DFT results

- CdSn2O3 in C2/m, -2.4% uniaxial strain along [010]: r2SCAN+D3(BJ)-ATM average electron effective mass 0.42 m_0
- trigonal ordered Ge0.125Si0.875C in No. 156: DFT-PBE average electron effective mass 0.36 m_0
- tetragonal NaBiSn2O6 in No. 123: DFT-PBEsol average electron effective mass 0.37 m_0
- tetragonal SnTi3S8 in No. 81, on the lattice of SnTi3Se8: DFT-PBEsol average electron effective mass 2.78 m_0
- monoclinic ordered MoS1.75Se0.25 in No. 8: PBE+D3(BJ) (remark: doubtful) average electron effective mass 0.58 m_0
- rhombohedral ordered LiTa0.5Nb0.5O3 in No. 148: DFT-PBE average electron effective mass 0.63 m_0
- monoclinic ordered Ge0.125Si0.875 in No. 6: DFT-PBE average electron effective mass 0.28 m_0
- orthorhombic caesium peroxide (CsO) in No. 71, +2% uniaxial strain along [001]: GLLB-SC average electron effective mass 0.76 m_0
- Sn3Si5 in C2/c, -3.6% uniaxial strain along [100], other dimensions held: DFT-PBE (remark: doubtful) average electron effective mass 0.28 m_0
- monoclinic ordered Al0.5Ga0.5P0.75As0.25 in No. 6: DFT-r2SCAN (remark: doubtful) average electron effective mass 0.30 m_0
- tetragonal NbNO in No. 109, at 16 GPa: GLLB-SC average electron effective mass 0.43 m_0
- HfSiO4 in F-43m, +2% biaxial strain in the (111) plane: DFT-PBE average electron effective mass 0.65 m_0
- orthorhombic NaAgGeO3 in No. 25: vdW-DF average electron effective mass 0.33 m_0
- triclinic InAl2Sb3 in No. 1, +3% uniaxial strain along [001]: r2SCAN+D3(BJ)-ATM average electron effective mass 0.17 m_0
- tetragonal ordered GeHf0.5Zr0.5O3 in No. 99: DFT-PBEsol average electron effective mass 0.55 m_0
- tetragonal YSi2TaO8 in No. 119: DFT-PBE average electron effective mass 2.03 m_0
- orthorhombic ordered W0.25Mo0.75Te2 in No. 25: rev-vdW-DF2 (remark: doubtful) average electron effective mass 0.48 m_0
- Ga3AlAs4 in Pm, +3% shear strain between [001] and [100]: DFT (LDA) average electron effective mass 0.06 m_0
- trigonal Hf2ZrS5Se in No. 156, -0.75% biaxial strain in the (0001) plane: r2SCAN+D3(BJ) average electron effective mass 0.66 m_0
- CsAu in Pm-3m, -1.5% uniaxial strain along [111]: DFT (LDA) average electron effective mass 0.18 m_0
- monoclinic InAuS3 in No. 9, -0.75% biaxial strain in the (001) plane: AM05 average electron effective mass 0.70 m_0
- trigonal La2YLuO6 in No. 156, -0.75% biaxial strain in the (0001) plane: DFT-PBEsol average electron effective mass 1.06 m_0
- orthorhombic titanium orthosilicate (TiSiO4) in No. 65: DFT-PBEsol average electron effective mass 0.82 m_0
- cubic perovskite lead titanium oxide: PBEsol+U (remark: doubtful) average electron effective mass 0.73 m_0